[r2SCAN] InAuPd6 (No. 12): ⟨V_Bader⟩(Pd) = 15.7 Å^3, ⟨V_Bader⟩(Au) = 17.4 Å^3, ⟨V_Bader⟩(In) = 14.4 Å^3
[r2SCAN] Sc3TeSe (No. 11): magnetic moment = 0.00 Bohr magnetons per atom
[r2SCAN] AlY2 (No. 139): interband ε_2 at 0.5 eV = 44, interband ε_2 at 0.75 eV = 53, interband ε_2 at 1 eV = 44, interband ε_2 at 1.25 eV = 26, interband ε_2 at 1.5 eV = 15, interband ε_2 at 2 eV = 17
[r2SCAN] AlGa3PtNi3 (No. 146): 11 component of the elastic stiffness tensor in Voigt notation = 257 GPa, 12 component of the elastic stiffness tensor in Voigt notation = 123 GPa, 13 component of the elastic stiffness tensor in Voigt notation = 133 GPa, 33 component of the elastic stiffness tensor in Voigt notation = 255 GPa, 44 component of the elastic stiffness tensor in Voigt notation = 78.9 GPa, 14 component of the elastic stiffness tensor in Voigt notation = 1.8 GPa